At the rSCAN level, cubic lanthanum diphosphide (Fm-3m, cubic) shows a formation enthalpy of -0.38 eV per atom. At the SOGGA level, tetragonal Al5NbRh (P4/mmm, tetragonal) shows an incompressibility of 137 GPa. At the PET-OMat-S (machine-learned potential) level, rhombohedral Al3Rh3Si (R-3m, rhombohedral) shows a formation enthalpy of -0.80 eV per atom. According to HSE06, rhombohedral AgAu3In4O8 (R-3m, rhombohedral) has a formation enthalpy of -1.03 eV per atom.